Computed values

Hf5VRh4 (space group No. 123)
functional: DFT-r2SCAN
d_NN(Hf–Rh): 2.79 Å
d_NN(Hf–V): 2.85 Å

MgIrSn2 (space group Cmcm)
functional: DFT-r2SCAN
d_NN(Ir–Sn): 2.73 Å
d_NN(Mg–Ir): 2.82 Å